Compound & Symmetry & System & Functional & Remark & Result \\
\hline
diamond cubic Si & Fd-3m & B on Si's site next to N on Si's site, charge 0, C3v symmetry, local vibrational mode: the highest of 2, 2-fold degenerate & PBEsol at r2SCAN's lattice & - & harmonic mode frequency ω (64-site supercell, Brillouin zone sampled at one point) 703 cm⁻¹ \\
otherwise hydrogen-terminated Ge(110) surface & - & gain peak (mostly the Ge-H stretch of GeH bonded to three Ge) in the infrared difference spectrum (after less before, reacting groups only, field normal to the surface, 20 cm-1 line width) of the step SiH3* → SiH* + H2(g) (at two bonded surface atoms (Ge-SiH3 and Ge-H)), 1.4 nm² cell & r2SCAN+rVV10 & the product may have lower forms & ω$_{harm}$ 2088 cm⁻¹ \\
hydroxylated α-Al2O3(0001), with 15.3 bridging OH per nm² & - & band of the bend of OH bonded to two Al (the lower in wavenumber of 2 such; 2 modes per cell) at the reacting site before the step O-H* + SiH2Cl2 → O-SiH2Cl* + HCl, 1.4 nm² cell & PBEsol & such values missed their lab check in r2SCAN+rVV10; less sure, as it couples to atoms that were held & intensity-weighted band centre (harmonic) 766 cm⁻¹ \\
amorphous SiO$_{2}$ with 4.1 OH/nm² & - & gain peak (mostly the symmetric C-H stretch of CH3 bonded to C) in the infrared difference spectrum (after less before, reacting groups only, field normal to the surface, 20 cm-1 line width) of the step O-H* + Si(nPr)Cl3 → O-Si(nPr)Cl2* + HCl, 1.5 nm² cell & r2SCAN+rVV10 & such values missed their lab check in r2SCAN+rVV10; one small patch, and a learned potential made the glass; the product may have lower forms & ω$_{harm}$ 3023 cm⁻¹ \\
AlN(10$\bar{1}$0) with NH$_{2}$ and H coadsorbed one per site on all first-layer Al and N atoms respectively & - & band of the bend of NH bonded to three Al (2 modes per cell) at the reacting site after the step N-H* + Hf(NEtMe)4 → N-Hf(NEtMe)3* + HNEtMe, 0.9 nm² cell & rev-vdW-DF2 & the product may have lower forms & intensity-weighted band centre (harmonic) 1015 cm⁻¹ \\
4H-SiC & P6$_{3}$mc, no. 186 & interstitial oxygen atom paired with a carbon-on-silicon antisite ($\mathrm{O_{i}}$–$\mathrm{C_{Si}}$), 4H polytype, charge 0, C1 symmetry, local vibrational mode: the 2nd highest of 6 & PBEsol at r2SCAN's lattice & may lie within the host's longitudinal optical band & harmonic vibrational wavenumber 994 cm⁻¹ \\
monoclinic HfO$_{2}$ & P2$_{1}$/c, no. 14 & interstitial nitrogen atom paired with an interstitial nitrogen atom ($\mathrm{N_{i}}$–$\mathrm{N_{i}}$), charge +4, Ci symmetry, local vibrational mode: the highest of 5, shared by the defect's N and N & PBEsol at r2SCAN's lattice & its lab check passed, but had no case like this & harmonic vibrational wavenumber 1002 cm⁻¹ \\
h-BN & P6$_{3}$/mmc, no. 194 & interstitial hydrogen atom paired with boron-site carbon ($\mathrm{H_{i}}$–$\mathrm{C_{B}}$), at the measured lattice, charge 0, C3v symmetry, local vibrational mode: the only one, mainly a stretch of C-H & r2SCAN & - & harmonic vibrational wavenumber 3104 cm⁻¹; harmonic LVM frequency ω after D-for-H substitution at the defect 2279 cm⁻¹; ω$_{harm}$ (¹²C → ¹³C at the defect's C) 3096 cm⁻¹ \\
β-Si3N4 & P63/m & B on Si's site next to C on N's site, charge +2, C1 symmetry, local vibrational mode: the highest of 3, mainly a stretch of N-C & HSE06 at r2SCAN's lattice & - & harmonic vibrational wavenumber 1384 cm⁻¹ \\
gaseous BiH2 & - & name: bismuth dihydride & ωB97X-D3(BJ) & - & ω_1 (harmonic, 3 modes in ascending order) 803 cm⁻¹; ω_2 (harmonic, 3 modes in ascending order) 1875 cm⁻¹; ω_3 (harmonic, 3 modes in ascending order) 1879 cm⁻¹ \\
clean Ru(0001) surface & - & band of the rock of CH3 bonded to N (mixed with the skeletal bend at N bonded to two C and two Ru; Hf-N stretch of N bonded to two C and Hf; the 4th highest in wavenumber of 4 such; 2 modes per cell) at the reacting site after the step Hf(NMe2)4 → Hf(NMe2)3* + NMe2*, 1.0 nm² cell & PBEsol & such values missed their lab check in r2SCAN+rVV10; the product may have lower forms & intensity-weighted band centre (harmonic) 502 cm⁻¹ \\
gaseous SbH3 & - & name: antimony trihydride & ωB97X-D3(BJ) & - & ω_1 (harmonic, 6 modes in ascending order) 829 cm⁻¹; ω_2 (harmonic, 6 modes in ascending order) 871 cm⁻¹; ω_3 (harmonic, 6 modes in ascending order) 872 cm⁻¹; ω_4 (harmonic, 6 modes in ascending order) 2020 cm⁻¹; ω_5 (harmonic, 6 modes in ascending order) 2022 cm⁻¹; ω_6 (harmonic, 6 modes in ascending order) 2022 cm⁻¹ \\
gaseous TaI3 & - & name: tantalum triiodide & ωB97X-D3(BJ) & a ground state's spin is unsure & ω_1 (harmonic, 6 modes in ascending order) 18 cm⁻¹; ω_2 (harmonic, 6 modes in ascending order) 38 cm⁻¹; ω_3 (harmonic, 6 modes in ascending order) 46 cm⁻¹; ω_4 (harmonic, 6 modes in ascending order) 181 cm⁻¹; ω_5 (harmonic, 6 modes in ascending order) 217 cm⁻¹; ω_6 (harmonic, 6 modes in ascending order) 254 cm⁻¹ \\
InGaZnO$_{4}$ & P2/m, no. 10 & oxygen self-interstitial paired with gallium-site aluminum ($\mathrm{O_{i}}$–$\mathrm{Al_{Ga}}$), Ga and Zn ordered in rows, charge +2, C1 symmetry, local vibrational mode: the 3rd highest of 5, an asymmetric O-O-O stretch & HSE06 at r2SCAN's lattice & its lab check passed, but had no case like this & harmonic vibrational wavenumber 921 cm⁻¹ \\